DFT results

the isolated neutral H–B diatomic system (lowest electronic state found, relative to the separate atoms) was studied in scalar-relativistic Hartree-Fock (remark: not checked against measurements), where its interaction energy at a separation of 0.25 Å equals 113.8 eV, its interaction energy at a separation of 0.3 Å equals 81.92 eV, its interaction energy at a separation of 0.35 Å equals 59.92 eV, its interaction energy at a separation of 0.4 Å equals 44.09 eV, its interaction energy at a separation of 0.45 Å equals 32.42 eV and its interaction energy at a separation of 0.5 Å equals 23.69 eV.
an isolated pair of neutral Mg and Sr atoms (lowest electronic state found, relative to the separate atoms) was studied in scalar-relativistic CCSD(T) (remark: not checked against measurements), where its interaction energy at a separation of 2.2 Å equals 4.185 eV, its interaction energy at a separation of 2.4 Å equals 2.866 eV, its interaction energy at a separation of 2.6 Å equals 1.881 eV, its interaction energy at a separation of 2.8 Å equals 1.142 eV, its interaction energy at a separation of 3 Å equals 0.658 eV and its interaction energy at a separation of 3.25 Å equals 0.299 eV.
the isolated neutral P–Hf diatomic system (lowest electronic state found, relative to the separate atoms) was studied in scalar-relativistic MP2 (remark: not checked against measurements; lacks spin-orbit coupling, which matters here), where its interaction energy at a separation of 1.8 Å equals -0.839 eV and its interaction energy at a separation of 2 Å equals -3.574 eV.
the isolated neutral Cr–Zr diatomic system (lowest electronic state found, relative to the separate atoms) was studied in scalar-relativistic MP2 (remark: not checked against measurements), where its interaction energy at a separation of 0.35 Å equals 4393.5 eV, its interaction energy at a separation of 0.4 Å equals 3035.8 eV, its interaction energy at a separation of 0.45 Å equals 2178.2 eV, its interaction energy at a separation of 0.5 Å equals 1597.3 eV, its interaction energy at a separation of 0.6 Å equals 901.5 eV and its interaction energy at a separation of 0.7 Å equals 524.0 eV.
the isolated neutral P–Se diatomic system (lowest electronic state found, relative to the separate atoms) was studied in scalar-relativistic Hartree-Fock (remark: not checked against measurements), where its interaction energy at a separation of 0.5 Å equals 1039.4 eV, its interaction energy at a separation of 0.6 Å equals 581.7 eV, its interaction energy at a separation of 0.7 Å equals 338.9 eV, its interaction energy at a separation of 0.8 Å equals 211.2 eV, its interaction energy at a separation of 0.9 Å equals 138.4 eV and its interaction energy at a separation of 1 Å equals 92.91 eV.
the isolated neutral Al–Ag diatomic system (lowest electronic state found, relative to the separate atoms) was studied in scalar-relativistic PBE0 (remark: not checked against measurements), where its interaction energy at a separation of 1.8 Å equals 1.414 eV, its interaction energy at a separation of 2 Å equals -0.659 eV and its interaction energy at a separation of 2.2 Å equals -1.552 eV.
Within scalar-relativistic MP2, an isolated pair of neutral B and Pd atoms (lowest electronic state found, relative to the separate atoms) (remark: not checked against measurements) is found to have an interaction energy at a separation of 0.4 Å of 901.0 eV, an interaction energy at a separation of 0.45 Å of 652.8 eV, an interaction energy at a separation of 0.5 Å of 485.6 eV, an interaction energy at a separation of 0.6 Å of 282.0 eV, an interaction energy at a separation of 0.8 Å of 92.31 eV and an interaction energy at a separation of 0.9 Å of 51.27 eV.
Within scalar-relativistic ωB97M-V, the isolated neutral Mg–Tc diatomic system (lowest electronic state found, relative to the separate atoms) (remark: not checked against measurements) is found to have an interaction energy at a separation of 1.1 Å of 61.99 eV, an interaction energy at a separation of 1.2 Å of 40.28 eV, an interaction energy at a separation of 1.3 Å of 26.55 eV, an interaction energy at a separation of 1.4 Å of 17.97 eV, an interaction energy at a separation of 1.5 Å of 11.90 eV and an interaction energy at a separation of 1.6 Å of 7.889 eV.
Within scalar-relativistic LDA, the isolated neutral Si–Cu diatomic system (lowest electronic state found, relative to the separate atoms) (remark: not checked against measurements) is found to have an interaction energy at a separation of 0.5 Å of 784.3 eV, an interaction energy at a separation of 0.6 Å of 454.2 eV, an interaction energy at a separation of 0.7 Å of 265.6 eV, an interaction energy at a separation of 0.8 Å of 151.3 eV, an interaction energy at a separation of 0.9 Å of 87.89 eV and an interaction energy at a separation of 1 Å of 52.46 eV.
the isolated neutral P–Re diatomic system (lowest electronic state found, relative to the separate atoms) was studied in scalar-relativistic MP2 (remark: not checked against measurements), where its interaction energy at a separation of 0.25 Å equals 10431.0 eV, its interaction energy at a separation of 0.6 Å equals 864.4 eV, its interaction energy at a separation of 0.7 Å equals 510.6 eV and its interaction energy at a separation of 0.8 Å equals 313.8 eV.
the isolated neutral Be–Sc diatomic system (lowest electronic state found, relative to the separate atoms) was studied in scalar-relativistic ωB97M-V (remark: not checked against measurements), where its interaction energy at a separation of 1.3 Å equals 7.587 eV, its interaction energy at a separation of 1.4 Å equals 5.727 eV, its interaction energy at a separation of 1.5 Å equals 4.442 eV, its interaction energy at a separation of 1.6 Å equals 3.402 eV, its interaction energy at a separation of 1.8 Å equals 1.983 eV and its interaction energy at a separation of 2 Å equals 0.881 eV.
Within scalar-relativistic MP2, an isolated pair of neutral Mg and Nb atoms (lowest electronic state found, relative to the separate atoms) (remark: not checked against measurements) is found to have an interaction energy at a separation of 1.5 Å of 14.04 eV, an interaction energy at a separation of 1.6 Å of 9.933 eV, an interaction energy at a separation of 1.8 Å of 4.776 eV, an interaction energy at a separation of 2 Å of 2.105 eV, an interaction energy at a separation of 2.2 Å of 0.756 eV and an interaction energy at a separation of 2.4 Å of 0.092 eV.
the isolated neutral Zn–Sb diatomic system (lowest electronic state found, relative to the separate atoms) was studied in scalar-relativistic PBE0 (remark: not checked against measurements), where its interaction energy at a separation of 1.3 Å equals 42.98 eV, its interaction energy at a separation of 1.4 Å equals 27.98 eV, its interaction energy at a separation of 1.5 Å equals 18.29 eV, its interaction energy at a separation of 1.6 Å equals 11.92 eV, its interaction energy at a separation of 1.8 Å equals 4.847 eV and its interaction energy at a separation of 2 Å equals 1.745 eV.
Within scalar-relativistic LDA, the isolated neutral P–W diatomic system (lowest electronic state found, relative to the separate atoms) (remark: not checked against measurements) is found to have an interaction energy at a separation of 0.6 Å of 841.8 eV, an interaction energy at a separation of 0.7 Å of 494.4 eV and an interaction energy at a separation of 0.8 Å of 303.7 eV.
Within scalar-relativistic ωB97M-V, an isolated pair of neutral Al and W atoms (lowest electronic state found, relative to the separate atoms) (remark: not checked against measurements; lacks spin-orbit coupling, which matters here) is found to have an interaction energy at a separation of 1.5 Å of 13.27 eV, an interaction energy at a separation of 1.6 Å of 8.629 eV, an interaction energy at a separation of 1.8 Å of 3.089 eV, an interaction energy at a separation of 2 Å of 0.396 eV, an interaction energy at a separation of 2.2 Å of -1.283 eV and an interaction energy at a separation of 2.4 Å of -2.018 eV.
the isolated neutral O–Co diatomic system (lowest electronic state found, relative to the separate atoms) was studied in scalar-relativistic LDA (remark: not checked against measurements), where its interaction energy at a separation of 0.4 Å equals 860.3 eV, its interaction energy at a separation of 0.45 Å equals 597.1 eV, its interaction energy at a separation of 0.5 Å equals 416.1 eV, its interaction energy at a separation of 0.6 Å equals 209.9 eV, its interaction energy at a separation of 0.7 Å equals 111.6 eV and its interaction energy at a separation of 0.8 Å equals 61.44 eV.
the isolated neutral Mg–Ti diatomic system (lowest electronic state found, relative to the separate atoms) was studied in scalar-relativistic LDA (remark: not checked against measurements), where its interaction energy at a separation of 0.15 Å equals 9336.4 eV, its interaction energy at a separation of 0.2 Å equals 5339.8 eV, its interaction energy at a separation of 0.25 Å equals 3347.9 eV, its interaction energy at a separation of 0.3 Å equals 2269.0 eV, its interaction energy at a separation of 0.35 Å equals 1615.7 eV and its interaction energy at a separation of 0.4 Å equals 1134.5 eV.
the isolated neutral Cs–Bi diatomic system (lowest electronic state found, relative to the separate atoms) was studied in scalar-relativistic LDA (remark: not checked against measurements), where its interaction energy at a separation of 0.4 Å equals 9510.0 eV, its interaction energy at a separation of 0.45 Å equals 6703.9 eV, its interaction energy at a separation of 0.5 Å equals 4883.3 eV, its interaction energy at a separation of 0.6 Å equals 2720.4 eV, its interaction energy at a separation of 0.7 Å equals 1590.8 eV and its interaction energy at a separation of 0.8 Å equals 982.1 eV.
the isolated neutral In–La diatomic system (lowest electronic state found, relative to the separate atoms) was studied in scalar-relativistic r2SCAN (remark: not checked against measurements), where its interaction energy at a separation of 0.8 Å equals 742.8 eV, its interaction energy at a separation of 0.9 Å equals 467.4 eV and its interaction energy at a separation of 1 Å equals 296.2 eV.
Within scalar-relativistic LDA, the isolated neutral C–Br diatomic system (lowest electronic state found, relative to the separate atoms) (remark: not checked against measurements) is found to have an interaction energy at a separation of 1.5 Å of -3.083 eV and an interaction energy at a separation of 1.6 Å of -4.156 eV.
Within scalar-relativistic ωB97M-V, the isolated neutral Li–Pd diatomic system (lowest electronic state found, relative to the separate atoms) (remark: not checked against measurements) is found to have an interaction energy at a separation of 0.8 Å of 62.67 eV, an interaction energy at a separation of 0.9 Å of 38.27 eV, an interaction energy at a separation of 1 Å of 23.33 eV, an interaction energy at a separation of 1.1 Å of 14.22 eV, an interaction energy at a separation of 1.2 Å of 8.658 eV and an interaction energy at a separation of 1.3 Å of 5.197 eV.
the isolated neutral Ar–Ti diatomic system (lowest electronic state found, relative to the separate atoms) was studied in scalar-relativistic Hartree-Fock (remark: not checked against measurements), where its interaction energy at a separation of 1.8 Å equals 6.038 eV, its interaction energy at a separation of 2 Å equals 3.203 eV, its interaction energy at a separation of 2.2 Å equals 1.848 eV, its interaction energy at a separation of 2.4 Å equals 1.180 eV, its interaction energy at a separation of 2.6 Å equals 0.816 eV and its interaction energy at a separation of 2.8 Å equals 0.587 eV.
an isolated pair of neutral O and V atoms (lowest electronic state found, relative to the separate atoms) was studied in scalar-relativistic LDA (remark: not checked against measurements), where its interaction energy at a separation of 0.9 Å equals 30.88 eV, its interaction energy at a separation of 1 Å equals 14.35 eV, its interaction energy at a separation of 1.1 Å equals 4.262 eV, its interaction energy at a separation of 1.2 Å equals -2.002 eV, its interaction energy at a separation of 1.3 Å equals -5.712 eV and its interaction energy at a separation of 1.4 Å equals -7.677 eV.
Within scalar-relativistic Hartree-Fock, the isolated neutral B–Co diatomic system (lowest electronic state found, relative to the separate atoms) (remark: not checked against measurements) is found to have an interaction energy at a separation of 1.4 Å of 3.618 eV.